Computed values

r²SCAN gives Au2YLaGe2 (Imm2) an average distance between Y and its 12 nearest neighbours of 3.236 Å.
r²SCAN predicts that Cu4Pd8ScY3 (Immm) has an average distance between Y and its 12 nearest neighbours of 2.880 Å.